PBE+D3(BJ) gives GaAlO3 (#160) (+0.5% (0001) biaxial strain) a strain normal to the (0001) plane of -1.263 %.